compound	space group	system	theory	magnetic disordering energy [meV per spin]	local magnetic moment ratio m$_{disordered}$/m$_{ordered}$ [%]	change in pressure from ordered to disordered local moments [GPa]
tetragonal Fe$_6$Ga$_2$C	P4/mmm	transition: Curie	r²SCAN	170	95	-0.7
tetragonal LaMn$_2$Si$_2$	I4/mmm	transition: Néel	r²SCAN	106	100	0.4